Calculated properties

[r2SCAN + spin-orbit coupling] hexagonal HfPdGa (P-62c), geometry optimized at the r²SCAN level: Sharvin conductance per unit area through the (0001) plane = 0.300 ×10¹⁵ S/m², Sharvin conductance per unit area through the (10-10) plane = 0.0996 ×10¹⁵ S/m², Sharvin conductance per unit area through the (11-20) plane = 0.102 ×10¹⁵ S/m², Sharvin conductance per unit area through the (10-11) plane = 0.214 ×10¹⁵ S/m²
[HSE06 ΔSCF on r2SCAN geometries] amorphous In-Zn-O with In:Zn = 2:1, random atom, defects: none (remark: not checked against measurements; a learned potential made the glass): site-averaged In 3d CLS (4 sites, site BE minus mean In BE in the defect-free film) = -0.10 eV, lowest of 4 site-resolved indium 3d binding-energy shifts, with the indium mean in the defect-free film taken as zero = -0.26 eV, In 3d chemical shift with respect to the average In 3d binding energy in the defect-free film, highest of 4 sites = 0.05 eV, In 3d ΔBE spread (1σ over 4 sites) = 0.13 eV, site-averaged O 1s CLS (16 sites, site BE minus mean O BE in the defect-free film) = 0.00 eV, lowest of 16 site-resolved oxygen 1s binding-energy shifts, with the oxygen mean in the defect-free film taken as zero = -0.55 eV
[r²SCAN] Bi-doped SiGe (F-43m, 6.25% of Si sites substituted, 1.5×10²¹ cm⁻³), ordered alloy, neutral dopants in a periodic supercell, undoped r2SCAN lattice parameters (remark: not checked against measurements; rough, as the carriers share unlike valleys): mean linear strain ε_lin if the fixed-cell constraint were released = 0.787 %, dopant lattice expansion coefficient β = (Δa/a)/N = 5.37 Å3, theoretical bandgap shift caused solely by the dopants' lattice strain = 0.036 eV
[HSE06-D3(BJ)//r2SCAN+rVV10 with a CCSD(T) cluster correction] otherwise hydrogen-covered Si0.75Ge0.25(001)-(2×1) surface, reaction Cl* + H* → HCl(g) (recombinative desorption) at neighbouring atoms of two dimers in one row (Si-Cl and Si-H), 2.41 nm² surface cell (remark: not checked against measurements; one random arrangement of the alloy): energy change of reaction up to the adsorbed products = 3.21 eV